Calculated properties

According to GGA-PBE, the (0001) surface of HfNi3 in P63/mmc (10.7 Å film) has a mean distance to the nearest neighbour of 2.545 Å, a distance between the film's outermost nuclei of 8.476 Å and a shortest distance between two atoms of 2.474 Å. At the GGA-PBEsol level, Ru3Ir in Imm2 shows a volume of 13 Å³ per atom.